Within MACE-MPA-0 (machine-learned potential), Cu2SbPS6 (Cm) is found to have an atomic volume of 24.6 Å³ per atom. Within PBEsol, Ag4B4TeSSe6 (P1) is found to have an atomic volume of 18.6 Å³ per atom.